First-principles data

crystal, space group, functional, bulk modulus [GPa]
Al1 N4 Sc2 Y1, "R3m, #160", MACE-MPA-0+D3(BJ) (machine-learned potential), 204
Hf1 P2 Ru2 Zr1, "P-4m2, #115", PET-OMAD-S (machine-learned potential), 158
ScIrAg6, Fm-3m, PET-MAD-S 1.6 (machine-learned potential), 122
Ga3 Mg2, "R-3m, #166", GGA-PBEsol, 54